| Crystal | Space group | Theory | Remark | ΔE_f [eV per atom] | observed |
|---|---|---|---|---|---|
| NbAu | Pmma | r²SCAN+SOC | - | -0.18 | - |
| Bi3SbS3Te3 | Pm | HSE06+D3(BJ) | - | -0.33 | - |
| SnTe | Cmc2_1 | vdW-DF-C09 | doubtful: it includes the strain energy of another functional's geometry | -0.30 | SnTe (Fm-3m): formation enthalpy = -60.67 kJ/mol, or -0.3144 eV/atom |
| LaYAg2 | Amm2 | r2SCAN | - | -0.27 | - |
| Rb2CN2 | C2/m | MS0 | - | -0.49 | - |
| MgCu2ZrTe4 | I-42m | HSE06 | - | -0.61 | - |
| LaPtZnAl2 | I4mm | AM05+SOC | doubtful: it includes the strain energy of another functional's geometry | -0.73 | - |
| La5Ag | P4/mmm | optB88-vdW | - | -0.09 | - |
| Zr3Mo | Immm | RPA@r²SCAN | - | 0.02 | - |
| Sc3Bi2 | R-3m | PBEsol | - | -0.51 | - |
| CdZn6S7 | R3m | r²SCAN+D4 | doubtful: it includes the strain energy of another functional's geometry | -1.00 | - |
| Ba2GaVO6 | Fm-3m | r2SCAN | - | -2.77 | - |
| In2Ga3As4Sb | Cm | PBEsol | - | -0.21 | - |
| Rh4CuAl5 | P-6m2 | optB86b-vdW | - | -0.64 | - |
| Sn2Ge3 | C2/m | HSE06 | - | 0.05 | - |
| La3YP4 | Pm-3m | HSE06 | doubtful: it includes the strain energy of another functional's geometry | -1.77 | - |
| BeZn4Se2Te3 | Cm | AM05 | doubtful: it includes the strain energy of another functional's geometry | -0.49 | - |
| K2RbOBr | P4/mmm | PBEsol | - | -1.38 | - |
| Hf3PtS3Se5 | P3m1 | rVV10 | - | -1.16 | - |
| Ba3GaO4F | I4/mcm | r2SCAN | - | -2.96 | - |
| Ba2SrCdS4 | P2/m | r²SCAN+SOC | - | -1.95 | - |
| PtAg3 | Pm-3m | PET-MAD-S 1.6 (machine-learned potential) | - | -0.02 | - |
| In5N4Sb | I-4 | LDA | doubtful: it includes the strain energy of another functional's geometry | 0.00 | - |
| Zn2Cd2SeS2Te | Cm | PET-OMat-S (machine-learned potential) | - | -0.61 | - |
| TiGa2Al | I4/mmm | PET-OMat-S (machine-learned potential) | - | -0.35 | - |
| Hf5C2Ge2Sn | R3m | r²SCAN+SOC | - | -0.12 | - |
| Hg3CdSeTe3 | Pmm2 | SOGGA | - | -0.18 | - |
| BaSr5SSe3Te2 | Cm | PET-MAD-S 1.6 (machine-learned potential) | - | -2.29 | - |
| ZrTaW2Si2 | Fmm2 | r²SCAN+SOC | - | -0.37 | - |
| AgTi4 | I4/mmm | HSE06 | - | 0.03 | - |
| BaPdGa | P-6m2 | SevenNet-l3i5 (machine-learned potential) | - | -0.63 | - |
| HfTiZnGa | I-4m2 | r²SCAN+SOC | doubtful: it includes the strain energy of another functional's geometry | -0.36 | - |